DFT results

Calculations on a surface Al atom (bonded to 9 Al, and to C of the adsorbate; 0.1 Å above the adsorbate-free surface's top heavy atom) beside the adsorbed product of the step CoCp(CO)2 → Co(C5H5)(CO)* + CO* on bare Al(111) (coverage 0.91 per nm²) with r2SCAN ΔSCF on r2SCAN+rVV10 geometries (remark: its lab check passed, but had no case like this; the product may have lower forms) yield a core-level Al 2p3/2 binding energy (from the Fermi level, calibrated to one measured line) of 72.92 eV, a core-level Al 2p3/2 binding-energy shift (relative to the substrate's own line) of 0.27 eV, an initial-state part of the Al 2p3/2 shift (relative to the substrate's own line) of 0.16 eV and a final-state (screening) part of the Al 2p3/2 shift (relative to the substrate's own line) of 0.11 eV.
With PBEsol ΔSCF on r2SCAN+rVV10 geometries, we obtain for a surface Al atom (bonded to 3 O, and to C of the adsorbate; 0.3 Å above the adsorbate-free surface's top heavy atom) beside intact adsorbed CF2 on clean (0001) face of Al2O3 in the alpha phase (surface coverage 0.73 nm⁻²) (remark: its lab check passed, but had no case like this; its calibration, in a metal, may not carry over; at best metastable, as a reacted form is lower) a core-level Al 2p3/2 binding energy (from the vacuum level of the adsorbate-free surface, calibrated to one measured line) of 78.54 eV.